Computed values

With MACE-MPA-0 (machine-learned potential), we obtain for cubic SnPdAgZr [F-43m, cubic] a ΔE_mix vs. Fm-3m ZrPd2Sn and Fm-3m ZrAg2Sn of -25.34 meV atom⁻¹.
With MACE-MPA-0 (machine-learned potential), we obtain for cubic Sn4Pd5Ag3Zr4 [P-43m, cubic] (remark: doubtful: the cell and its end members may not have kept one structure) a ΔE_mix vs. Fm-3m ZrPd2Sn and Fm-3m ZrAg2Sn of -19.98 meV atom⁻¹.